* HfO2 in Pca21, Sr on Hf's site next to Ta on Hf's site, charge -2, spin 1/2, about C1 symmetry, nucleus: Ta with 7 O at 1.90 to 2.30 Å, part of the defect and with the most spin: PBEsol on HSE06 geometries (remark: the electron may be partly the host's own) net spin on the atom (in its Voronoi cell) 0.604 electrons